When thermal ALD of W on W(110) from WCl6, then NH3, then H2 (doses: 10 Pa for 2 s then 100 Pa for 10 s then 100 Pa for 10 s, with 5 s purges) is calculated with a mean-field microkinetic model on r²SCAN+rVV10//rev-vdW-DF2 (worse than guessing on published processes) (remark: this model missed its lab check; depends on steps whose barriers are unknown; saturation is unsure, as dense layers rebuild the surface; no growth of W; that may be false, as this functional puts deposition too far uphill), the net W atom uptake per ALD cycle at 200 °C is 0.00 atoms/nm², the net W atom uptake per ALD cycle at 300 °C is 0.00 atoms/nm² and the net W atom uptake per ALD cycle at 400 °C is 0.12 atoms/nm².